{"compound": "RhCoZnAl(110) surface", "space_group": "F-43m", "system": "8.2-Å-thick slab", "method": "HSE12s", "DOS near EF (about ±0.2 eV) [states/eV per atom]": 0.317, "highest spin magnetic moment among all atomic sites [μB]": 1.952}
{"compound": "MgLaRhSi2", "space_group": "I-4m2", "method": "vdW-DF-cx", "DOS near EF (about ±0.2 eV) [states/eV per atom]": 0.426}
{"compound": "YbAu3", "space_group": "Pmmn", "system": "(100) surface, 4.9 Å film", "method": "r2SCAN meta-GGA", "remark": "doubtful", "DOS near EF (about ±0.2 eV) [states/eV per atom]": 3.463}
{"compound": "WC-type HfS(11-20) surface", "system": "6.7-Å-thick slab", "method": "HSE06 hybrid DFT", "DOS near EF (about ±0.2 eV) [states/eV per atom]": 0.356}
{"compound": "Ti3Ga(100) surface", "space_group": "Pmmn", "system": "6.9-Å-thick slab", "method": "GGA-PBEsol", "DOS near EF (about ±0.2 eV) [states/eV per atom]": 1.400}
{"compound": "YNiIn", "space_group": "P-62m", "method": "r2SCAN meta-GGA", "remark": "doubtful", "DOS near EF (about ±0.2 eV) [states/eV per atom]": 0.715}
{"compound": "Ti4Co(100) surface", "space_group": "I4/m", "system": "10.5-Å-thick slab", "method": "BLYP", "DOS near EF (about ±0.2 eV) [states/eV per atom]": 1.305}
{"compound": "ScPdGa", "system": "(001) film, about 8 Å thick, with In for the outermost Ga", "method": "optPBE-vdW", "DOS near EF (about ±0.2 eV) [states/eV per atom]": 0.904}
{"compound": "YIr4Ga6(001) surface", "space_group": "I-42m", "system": "13.8-Å-thick slab", "method": "HISS", "DOS near EF (about ±0.2 eV) [states/eV per atom]": 0.438}
{"compound": "Ti2TaSi2(101) surface", "space_group": "P4/mbm", "system": "9.0-Å-thick slab", "method": "MS1", "DOS near EF (about ±0.2 eV) [states/eV per atom]": 0.641}
{"compound": "FeCu2Al4(0001) surface", "space_group": "R-3m", "system": "6.6-Å-thick slab", "method": "r2SCAN meta-GGA", "DOS near EF (about ±0.2 eV) [states/eV per atom]": 0.407, "spin polarisation of the electronic states near the Fermi level [%]": 11.00, "highest spin magnetic moment among all atomic sites [μB]": 1.214}
{"compound": "Co5Ga6(001) surface", "space_group": "Immm", "system": "18.0-Å-thick slab", "method": "DFT-LDA", "DOS near EF (about ±0.2 eV) [states/eV per atom]": 0.560}
{"compound": "NbSn2(001) surface", "space_group": "I4/mmm", "system": "18.5-Å-thick slab", "method": "r2SCAN meta-GGA", "DOS near EF (about ±0.2 eV) [states/eV per atom]": 0.449}
{"compound": "Pt2AuZn6(010) surface", "space_group": "C2/m", "system": "5.7-Å-thick slab", "method": "HSE12s", "remark": "doubtful", "DOS near EF (about ±0.2 eV) [states/eV per atom]": 0.323}
{"compound": "AuInSn2(11-20) surface", "space_group": "R3m", "system": "8.7-Å-thick slab", "method": "r2SCAN meta-GGA", "remark": "doubtful", "DOS near EF (about ±0.2 eV) [states/eV per atom]": 0.368}
{"compound": "YGa3", "space_group": "Pm-3m", "system": "(111) surface, 14.6 Å film", "method": "vdW-DF-cx", "DOS near EF (about ±0.2 eV) [states/eV per atom]": 0.373}
{"compound": "La4RuIr", "space_group": "Cmmm", "method": "GGA-PBEsol", "DOS near EF (about ±0.2 eV) [states/eV per atom]": 0.676}
{"compound": "ZrMo3C2N2", "space_group": "C2/m", "method": "r2SCAN+SOC", "DOS near EF (about ±0.2 eV) [states/eV per atom]": 0.228}
{"compound": "RuAgCu2", "system": "(11-20) surface slab, with a thickness of about 8 Å", "method": "GGA-PBEsol", "DOS near EF (about ±0.2 eV) [states/eV per atom]": 0.778, "spin polarisation of the electronic states near the Fermi level [%]": 4.04}
{"compound": "TiNb2Si2", "space_group": "P4/mbm", "system": "(100) surface, 10.0 Å film", "method": "DFT-LDA", "DOS near EF (about ±0.2 eV) [states/eV per atom]": 0.853}
{"compound": "Nb6WRh(100) surface", "space_group": "I4/mmm", "system": "4.6-Å-thick slab", "method": "HSE06 hybrid DFT", "DOS near EF (about ±0.2 eV) [states/eV per atom]": 0.929}
{"compound": "body-centered cubic Na(111) surface", "system": "19.3-Å-thick slab", "method": "HSE06 hybrid DFT", "remark": "doubtful", "DOS near EF (about ±0.2 eV) [states/eV per atom]": 0.522}
{"compound": "Mg2LaZn2Sn2(11-20) surface", "space_group": "R-3m", "system": "4.7-Å-thick slab", "method": "GGA-PBEsol", "DOS near EF (about ±0.2 eV) [states/eV per atom]": 0.505}
{"compound": "Ir2Sn3(010) surface", "space_group": "C2/c", "system": "12.0-Å-thick slab", "method": "DFT-LDA", "DOS near EF (about ±0.2 eV) [states/eV per atom]": 0.375}